Q: What does r2SCAN give for Hf2MgScN (space group No. 123)?
A: The average partial charge on scandium by Bader partitioning is 1.28 e, the average partial charge on magnesium by Bader partitioning is 1.43 e, the average partial charge on hafnium by Bader partitioning is -0.25 e and the average partial charge on nitrogen by Bader partitioning is -2.21 e.

Task: estimate the r2SCAN result for Ca4Ag3Al (space group Pmm2).
Answer: average partial charge on calcium by Bader partitioning 1.33 e, average partial charge on silver by Bader partitioning -1.47 e and average partial charge on aluminum by Bader partitioning -0.92 e